DFT results

DFT (r2SCAN) predicts that Nb<sub>4</sub>AlSn<sub>2</sub>Si (space group I4/mcm, #140) has a density ρ of 7.73 g/cm^3, a cohesion energy of 5.34 eV per atom and a N(E<sub>F</sub>) of 0.517 per eV per atom.
r²SCAN predicts that SnSe, doped with 10^20.3 cm⁻³ Li, grown at 600 °C with anion share 1 has a log10 p (cm^-3) of 20.39, an E<sub>A</sub> − E<sub>V</sub> of 0.000865 eV, a log10 of the compensating charge density in cm⁻³ of 15.71, a log10 dopant solubility [cm^-3] of 20.26 and a chemical-potential supersaturation of 0.0115 eV.
DFT (r2SCAN) predicts that CuAl2-type Ta<sub>2</sub>Ni has a ΔH<sub>f</sub> of -0.3 eV per atom.
DFT (r2SCAN) gives fluorite-type NiSi<sub>2</sub> a ΔH<sub>f</sub> of -0.4 eV per atom. In experiments on it, the formation enthalpy is -20.7 kcal/mol (CaF2 type).
DFT-PBEsol gives AlIn3As4 on GaSb at −0.5% strain, cation first a magnitude of the barrier strain of 1.63 %.
DD-r²SCANH with spin-orbit coupling predicts that RbLuW<sub>2</sub>O<sub>8</sub> (space group P-3m1, #164) has a calculated VBM–CBM gap of 8.2 eV.
r²SCAN Berry phase and orbital centroids predicts that the substitutional carbon complex occupying B(0,0), B(1,-1), B(1,0), N(0,-1), N(1,-1) and N(1,1) in hexagonal boron nitride strained by (+1, 0)% has a Stark dipole Δμ of 16.4 D.
DFT (r2SCAN) gives Tl<sub>2</sub>CuRhCl<sub>6</sub> (space group I4/m, #87) a density ρ of 5.68 g/cm^3, a ΔE vs. competing phases of 2 meV atom⁻¹ and a cohesion energy of 3.08 eV per atom.